{"compound": "dimerized Si(100) (2×1) with a monolayer of H, one on each dimer atom", "system": "surface Si atom (bonded to H and Si, and to 2 F of the adsorbate; 0.8 Å above the adsorbate-free surface's top heavy atom) beside reacted ClF3 (split into Cl (on Si) and 3 × F (on Si)), adsorbed at a surface density of 0.85 × 10¹⁴ per cm²", "method": "HSE06 ΔSCF on r2SCAN+rVV10 geometries", "remark": "other products may be lower", "core-level Si 2p3/2 binding energy (from the vacuum level of the adsorbate-free surface, calibrated to one measured line) [eV]": 106.44, "core-level Si 2p3/2 binding-energy shift (relative to the substrate's own line) [eV]": 2.53}
{"compound": "amorphous SiO2 surface at a coverage of 4.1 OH per nm²", "system": "Si atom (in Cl2Si; bonded to 2 Cl, and to O and Si of the surface) of reacted SiCl2 (inserted into a surface Si-O bond), adsorbed at a surface density of 0.69 × 10¹⁴ per cm²", "method": "r2SCAN ΔSCF on r2SCAN+rVV10 geometries", "remark": "its lab check passed, but had no case like this; one small patch, and a learned potential made the glass; the surface is metastable, as it has a lower form; other products may be lower", "core-level Si 2p3/2 binding energy (from the vacuum level of the adsorbate-free surface, calibrated to one measured line) [eV]": 108.46, "core-level Si 2p3/2 binding-energy shift (relative to the substrate's own line) [eV]": -0.40, "initial-state part of the Si 2p3/2 shift (relative to the substrate's own line) [eV]": 0.27, "final-state (screening) part of the Si 2p3/2 shift (relative to the substrate's own line) [eV]": -0.67}
{"compound": "bare, unpassivated NiSi(010) (space group No. 62, Pnma setting, b shortest)", "system": "surface Si atom (bonded to 4 Ni, and to O of the adsorbate; level with the adsorbate-free surface's top heavy atom) beside reacted N2O (split into N2 (on Ni) and O (on Si)), adsorbed at a surface density of 0.89 × 10¹⁴ per cm²", "method": "r2SCAN ΔSCF on r2SCAN+rVV10 geometries", "remark": "its lab check passed, but had no case like this; the thin slab distorts; the surface is metastable, as it has a lower form; other products may be lower", "core-level Si 2p3/2 binding energy (from the Fermi level, calibrated to one measured line) [eV]": 99.93, "core-level Si 2p3/2 binding-energy shift (relative to the substrate's own line) [eV]": 0.36, "initial-state part of the Si 2p3/2 shift (relative to the substrate's own line) [eV]": 0.34, "final-state (screening) part of the Si 2p3/2 shift (relative to the substrate's own line) [eV]": 0.02}
{"compound": "bare α-Al2O3(0001)", "system": "Si atom (bonded to 2 C and 2 N) of intact adsorbed SiMe2(NMe2)2, coverage 0.73 per nm²", "method": "r2SCAN ΔSCF on r2SCAN+rVV10 geometries", "remark": "its lab check passed, but had no case like this; at best metastable, as a reacted form is lower", "core-level Si 2p3/2 binding energy (from the vacuum level of the adsorbate-free surface, calibrated to one measured line) [eV]": 107.46}
{"compound": "β-Si3N4(0001) slab terminated by 6.0 NH2 and 6.0 NH per square nanometer of surface", "system": "surface Si atom (bonded to 3 N, and to F of the adsorbate; 1.5 Å below the adsorbate-free surface's top heavy atom) beside reacted MoF6 (split into F5H2MoN (with NH2 from the slab, with no bond to the surface) and F (on Si)), adsorbed at a surface density of 0.67 × 10¹⁴ per cm²", "method": "r2SCAN ΔSCF on r2SCAN+rVV10 geometries", "remark": "its lab check passed, but had no case like this; other products may be lower", "core-level Si 2p3/2 binding energy (from the vacuum level of the adsorbate-free surface, calibrated to one measured line) [eV]": 105.30, "core-level Si 2p3/2 binding-energy shift (relative to the substrate's own line) [eV]": 0.63, "initial-state part of the Si 2p3/2 shift (relative to the substrate's own line) [eV]": 0.27, "final-state (screening) part of the Si 2p3/2 shift (relative to the substrate's own line) [eV]": 0.36}
{"compound": "(111)-oriented CoSi2 with a bare surface ending in the atomic planes Si, Co, Si", "system": "surface Si atom (bonded to 3 Co and 3 Si, and to O of the adsorbate; 0.1 Å above the adsorbate-free surface's top heavy atom; one of 2 alike) beside intact adsorbed O2, adsorbed at a surface density of 0.91 × 10¹⁴ per cm²", "method": "RPBE ΔSCF on r2SCAN+rVV10 geometries", "remark": "its lab check passed, but had no case like this; at best metastable, as a reacted form is lower; a bond of the surface opens", "core-level Si 2p3/2 binding energy (from the Fermi level, calibrated to one measured line) [eV]": 99.44, "core-level Si 2p3/2 binding-energy shift (relative to the substrate's own line) [eV]": -0.06}